amorphous Si$_{36}$N$_{22}$C$_{28}$H$_{54}$ (SiCN:H, [H] = 39 at.%), reaction Si-C + NH3 → Si-NH2 + H-C of one molecule with one Si-C bond, at one 1.89 Å bond picked for a low product, with the attacked Si bonded to 1 H, 1 N and 2 C, and the leaving C to 1 H and 3 Si at angles of 90°, 110° and 146° to the bond; rev-vdW-DF2 on r2SCAN+rVV10 geometries (remark: not checked against measurements; the glass is a bond-switching model); pre-reactive complex energy relative to the separated reactants (free molecule and empty glass): -0.45 eV